Simulation summary

[ωB97M-V/SMD//B3LYP-D4] H2SO4-mediated Si–N bond cleavage in the Si(NH2)3-N(SiH3)2 cluster model of SiN_x in water, extra explicit H2O: 3, etchant: 1 mol/L, preassociated, mechanism: associative (remark: this method missed its lab check; probably overstates the barrier, as another protonated group would leave first; ωB97M-V's Si-N barriers are far below those from measured etch rates): gas-phase electronic part of the Gibbs energy barrier at 25 °C = 110.2 kJ/mol, continuum solvation part of the Gibbs energy barrier at 25 °C = -20.5 kJ/mol, zero-point part of the Gibbs energy barrier at 25 °C = -11.5 kJ/mol, thermal enthalpy part of the Gibbs energy barrier at 25 °C = -4.1 kJ/mol, entropic (-TΔS) part of the Gibbs energy barrier at 25 °C = 9.2 kJ/mol